Computed values

HSE06 predicts that Mg₂Hg₅S₇ [R3m] (+3% shear, axes [0001] and [11̄00]) has an average nearest-neighbor distance of 2.515 Å, a minimum first-shell distance around Mg of 2.454 Å and a longest Mg–neighbour distance in the first coordination sphere of 2.493 Å.

r2SCAN predicts that La₂Ge₂Se [R3̄m] (+1.5% shear, axes [0001] and [112̄0]) has an average nearest-neighbor distance of 2.883 Å, a minimum first-shell distance around La of 3.124 Å and a longest La–neighbour distance in the first coordination sphere of 3.369 Å.

r2SCAN gives CaLaAgSe₃ [P2₁/m] (fixed CaLaAgTe₃ cell) an average nearest-neighbor distance of 2.928 Å and an average Se-site bond length (first coordination sphere) of 3.079 Å.

r2SCAN predicts that BaCuGa [P6̄m2] (fixed BaPdGa cell) has an average nearest-neighbor distance of 2.868 Å and a mean Cu-site bond distance (CN = 3) of 2.541 Å.

r2SCAN predicts that RaTiO3 [Pm-3m] (on the lattice of RaHfO3) has an average nearest-neighbor distance of 2.284 Å and a mean Ti-site bond distance (CN = 6) of 2.109 Å.

r2SCAN gives NiRhF6 [R-3] (on the lattice of ZnRhF6) an average nearest-neighbor distance of 1.937 Å and a mean Ni-site bond distance (CN = 6) of 1.976 Å.

r2SCAN predicts that Ba₂HfTiRh₂As₄ [C222] (fixed Ba₂HfTiRh₂P₄ cell) has an average nearest-neighbor distance of 2.679 Å and a mean As-site bond distance (CN = 4) of 2.546 Å.

r2SCAN predicts that NiSbAs [P2₁/c] (fixed IrSbAs cell) has an average nearest-neighbor distance of 2.489 Å and a mean Ni-site bond distance (CN = 7) of 2.633 Å.

HSE06 gives AgZn₂GaSe₄ [I4̄2m] (+2.4% [110] uniaxial strain, lateral dimensions fixed) an average nearest-neighbor distance of 2.476 Å, a minimum first-shell distance around Zn of 2.495 Å and a longest Zn–neighbour distance in the first coordination sphere of 2.513 Å.

r2SCAN predicts that Cu₂HgTiSSe₃ [Cm] (+1.5% shear, axes [001] and [010]) has an average nearest-neighbor distance of 2.369 Å, a minimum first-shell distance around S of 2.263 Å and a longest S–neighbour distance in the first coordination sphere of 2.605 Å.

r2SCAN gives CaTi2O4-type magnesium aluminate (+2.25% [100] uniaxial strain, lateral dimensions fixed) an average nearest-neighbor distance of 1.911 Å, a minimum first-shell distance around O of 1.840 Å and a longest O–neighbour distance in the first coordination sphere of 2.027 Å.

r2SCAN gives Ca₄Cd₂SbAsBi₂ [Cm] (fixed Ca₄Zn₂SbAsBi₂ cell) an average nearest-neighbor distance of 2.924 Å and an average Cd-site bond length (first coordination sphere) of 3.055 Å.